First-principles data

Task: estimate the transition-state theory on rev-vdW-DF2//r2SCAN+rVV10 result for the reaction Hf(MeCp)2Me2 → Hf(MeCp)Me2* + MeCp* (Hf(MeCp)2Me2 = dimethylbis(methylcyclopentadienyl)hafnium) on clean Cu(111) (1.48 nm² surface unit cell, gas-phase pressure of 10 Pa) (remark: this method missed its lab check on sticking probabilities; the saddle may be that of another motion; with estimated vibrations).
Answer: log10 of the rate constant of the reaction from the adsorbed state in s⁻¹ (250 °C) -2.9

Q: What does transition-state theory on optB88-vdW//r2SCAN+rVV10 give for the reaction Mo(CO)6 → Mo(CO)5* + CO* at a full inhibitor layer of butanoic acid (bound by nPrCOOH → C4H7O2* + ½ H2; 5.6 per nm²), less one molecule per cell, on bare TiN(100) (1.78 nm² cell, gas at 10 Pa) (remark: not checked against measurements; from a constrained structure, not a true saddle; with estimated vibrations)?
A: The log10 of the rate constant of the reaction from the adsorbed state in s⁻¹ (250 °C) is -4.6.

Task: estimate the transition-state theory on ωB97M-V//r2SCAN+rVV10 result for the reaction [C4H9S]* + HfCl4 → Cl* + [C4H9S]HfCl3 at a full inhibitor layer of butanethiol (bound by BuSH + NH2* → C4H9S* + NH3; 3.8 per nm²) on aminated monoclinic HfO2(001), with 3.8 bridging NH2 and 3.8 bridging OH per nm² (1.06 nm² cell, gas at 10 Pa) (remark: not checked against measurements; from a constrained structure, not a true saddle; the constraint may raise the top; the slab has a lower form; with estimated vibrations).
Answer: log10 of the rate constant of the reaction from the adsorbed state in s⁻¹ (250 °C) 2.5

Task: estimate the transition-state theory on rev-vdW-DF2//r2SCAN+rVV10 result for the reaction Ta(NMe2)5 → Ta(NMe2)4* + NMe2* (Ta(NMe2)5 = pentakis(dimethylamido)tantalum) at a full inhibitor layer of aniline (bound by aniline → C6H6N* + ½ H2; 2.7 per nm²) on clean W(110) (1.48 nm² surface unit cell, gas-phase pressure of 10 Pa) (remark: not checked against measurements; with estimated vibrations).
Answer: log10 of the rate constant of the reaction from the adsorbed state in s⁻¹ (250 °C) -16.0

Q: What does transition-state theory on ωB97M-V//r2SCAN+rVV10 give for the reaction O-[C3H9Si]* + Mo(MeCp)(CO)2(NO) → O-Mo(CO)2(NO)* + [C3H9Si]MeCp (Mo(MeCp)(CO)2(NO) = dicarbonyl(methylcyclopentadienyl)(nitrosyl)molybdenum) at a full inhibitor layer of (dimethylamino)trimethylsilane (bound by SiMe3(NMe2) + H* → SiC3H9* + C2H7N; 2.8 per nm²) on a-SiO₂ with a surface OH coverage of 4.1 per nm² (1.45 nm² surface unit cell, gas-phase pressure of 10 Pa) (remark: not checked against measurements; from a constrained structure, not a true saddle; one patch of a glass that a learned potential made; the slab has a lower form; with estimated vibrations)?
A: The log10 of the rate constant of the reaction from the adsorbed state in s⁻¹ (250 °C) is -27.4.

Q: What does transition-state theory on rev-vdW-DF2//r2SCAN+rVV10 give for the reaction [C2H3O2]* + TiCl4 → Cl* + [C2H3O2]TiCl3* at a full inhibitor layer of acetic acid (bound by AcOH → C2H3O2* + ½ H2; 7.6 per nm²), less one molecule per cell, on clean Ru(0001) (1.57 nm² surface unit cell, gas-phase pressure of 10 Pa) (remark: not checked against measurements; from a constrained structure, not a true saddle; with estimated vibrations)?
A: The log10 of the rate constant of the reaction from the adsorbed state in s⁻¹ (250 °C) is 7.0, the log10 of the reverse rate constant in s⁻¹ (250 °C) is 0.0 and the log10 of the forward rate per site in s⁻¹, ignoring the reverse reaction (250 °C) is -0.4.

Task: estimate the transition-state theory on optB88-vdW//r2SCAN+rVV10 result for the reaction Ru(acac)2(CO)2 → Ru(acac)2(CO)* + CO (Ru(acac)2(CO)2 = bis(acetylacetonato)dicarbonylruthenium) on a-Al₂O₃ with a surface OH coverage of 7.2 per nm² (2.22 nm² surface unit cell, gas-phase pressure of 10 Pa) (remark: r2SCAN+rVV10 missed its lab check on sticking probabilities; a higher saddle may lie on the way; an unconfirmed saddle; an upper limit; one patch of a glass that a learned potential made; the slab has a lower form; with estimated vibrations).
Answer: log10 of the rate constant of the reaction from the adsorbed state in s⁻¹ (250 °C) -5.5